- H$_3$O⁺-assisted cleavage of the Si–N bond of SiF$_3$-NHSiH$_3$ (a Si3N4 model cluster) by H$_3$PO$_4$ in water, 3 further explicit waters, etchant at 1 mol/L, its parts already together, associative path: ωB97M-V/C-PCM//B3LYP-D4 (remark: this method missed its lab check) G$_{rel}$ of TS4 (Si-N scission, H transfer, T = 25 °C, isolated reactants as zero) 39.8 kJ mol⁻¹, relative Gibbs energy of the post-reaction complex (25 °C, separated reactants as zero) -26.7 kJ mol⁻¹
- H$_3$PO$_4$ attack in water on the Si-O bond of SiF-O at a corner of the otherwise H-terminated prism Si$_6$O$_9$, on its inter-triangle edge (cluster model of SiO$_2$), 3 further explicit waters, etchant at 1 mol/L, associative path: PBE0-D3(BJ)/SMD//B3LYP-D4 (remark: this method missed its lab check; the vibrations don't confirm a saddle) Gibbs free energy of the fourth transition state (Si-O bond cleavage) relative to the separated reactants at 25 °C 65.7 kJ mol⁻¹
- cleavage of the Si–N bond by aqueous HF$_2$⁻ in the SiF$_3$-NHSi(CH$_3$)$_3$ cluster model of SiCN, 3 further explicit waters, etchant at 1 mol/L, associative path: ωB97M-V/SMD//B3LYP-D4 (remark: this method missed its lab check) G$_{rel}$ of TS4 (Si-N scission, H transfer, T = 25 °C, isolated reactants as zero) -15.1 kJ mol⁻¹, relative Gibbs energy of the post-reaction complex (25 °C, separated reactants as zero) -86.1 kJ mol⁻¹
- aqueous etch step in which H2O, aided by ethylenediamine (en), breaks the Si-O bond of the SiO$_2$ model cluster Si(OSiH$_3$)$_3$-OH, 3 further explicit waters, etchant at 1 mol/L, associative path: LC-ωPBE-D3(BJ)/SMD//B3LYP-D4 (remark: this method missed its lab check) G$_{rel}$ of TS4 (Si-O scission, H transfer, T = 25 °C, isolated reactants as zero) 49.7 kJ mol⁻¹, relative Gibbs energy of the post-reaction complex (25 °C, separated reactants as zero) 1.1 kJ mol⁻¹
- the aqueous cleavage of the Si-Si bond of SiH(SiH3)F-SiH3 (a cluster model of silicon) by NH2O⁻, 3 further explicit waters, etchant at 1 mol/L, associative path: r²SCAN-D4/SMD//B3LYP-D4 (remark: this method missed its lab check; in ωB97M-V/SMD it lies below a neighboring minimum, so is no barrier from that side) ΔG(isolated reactants → H-transfer TS4) at 25 °C 9.1 kJ mol⁻¹